Crystal; Space group; Case; Functional; Result
LaRhSe3; Pnma; temperature: 600, bands: hse06, doping: 19; Boltzmann transport in two models of scattering (r2SCAN's bands fitted to HSE06's, with spin-orbit coupling); two-signed Seebeck coefficient at 600 K 0.0 μV/K
half-Heusler MgAuSn; F-43m; -; PBEsol; net moment 0.00 μB/atom
Ge2 S1 Se1; P2₁/m, #11; -; HSE06, on the structure from r2SCAN+rVV10, of the electrons alone, at long wavelengths; "birefringence in HSE06 0.165; refractive index in HSE06 3.368"
CrB-type zirconium monosilicide; -; (001) facet; r2SCAN; surface energy 1.86 J/m2
Hf1 Se4 Ta1; C2/m, #12; (100) facet; r2SCAN+rVV10; work function 4.99 eV
CaIr2P2; P3221; -; TASK; computed excess of the least direct gap over the band gap in TASK 0.00 eV
Cd4 Mg1 Te5; I4̄, #82; -; r2SCAN+rVV10; energy of formation -0.62 eV/atom
kagome Fe₃Sn₂; R3̄m, #166; -; r2SCAN; "ratio of the second-greatest to the greatest of the three principal plasma energies 1; share of sunlight that a flat surface absorbs 39 %; transmittance of daylight through a film 10 nm thick 24 %; plasmonic quality −ε1/ε2 at 633 nm 0.17; reflectance at 633 nm 58 %; contrast of the reflectance between polarisations at 633 nm 6 points"
W2 Zr1; Fd3̄m, #227; -; the Boltzmann equation for a metal (r2SCAN, scaled by Ziman's formula, with PBEsol's spin-orbit correction); phonon-limited resistivity at 77 K by Ziman's formula in r2SCAN, with any correction for spin-orbit coupling 1.73 μΩ cm
Li5Ca3Zn2; P4/mbm; -; r2SCAN; volume 24.5 Å³/atom
Ca2 O3 Ra1; P3̄m1, #164; -; Boltzmann equation in r2SCAN; "share of the lattice thermal conductivity that is tunnelling between modes at 300 K by the Boltzmann equation in r2SCAN 10.94 %; ratio of the lattice thermal conductivity in r2SCAN at 300 K in the best direction to that in the worst 1.38; lattice thermal conductivity in r2SCAN at 300 K in the worst direction 2.33 W/(m K); mean width of the phonons, as a share of their frequency, in r2SCAN at 300 K 4.9 %; mean lattice thermal conductivity at 300 K by the Boltzmann equation in r2SCAN 2.92 W/(m K)"
cubic perovskite strontium chromite; Pm3̄m, #221; -; r2SCAN; net moment 0.00 μB/atom